Computed values

formula	space group	case	theory	result
MnP-type nickel germanide (1 0 0) surface	-	film 8.0 angstroms in thickness	r²SCAN+rVV10	surface energy 2.22 J/m²
YScInN3 (11-20) surface	#156	film 8.4 angstroms in thickness	PBE	nearest-neighbor distance averaged over all atoms 2.193 angstrom; separation of the film's two opposite outermost atomic planes 6.865 angstrom; shortest nearest-neighbor distance 2.051 angstrom
Ti2SiGe3 (1 0 0) surface	#5	film 4.3 angstroms in thickness	LDA	surface energy 1.55 J/m²
NiCdZnSn	#156	-	PBE	electronic DOS in a window of about ±0.2 eV centered on the Fermi energy 0.519 states/eV per atom; mean magnitude of the group velocity on the Fermi surface 7.603 10⁵ m/s